We ran r2SCAN on Nb5CoGa2 (space group I4/mcm) and found that its ρ is 8.41 g cm⁻³, its energy relative to competing phases is 37 meV per atom, its cohesive energy per atom is 5.60 eV atom⁻¹ and its N(E_F) is 0.61 per eV per atom.